## Cd3Be4S6Se [R3m, No. 160]
HSE06 hybrid DFT results
computed E_g^dir: 2.871 eV

## TaTiMo2Si4 [Pm]
r2SCAN meta-GGA results
average nearest-neighbor distance at the 7-coordinate Ta site: 2.633 Å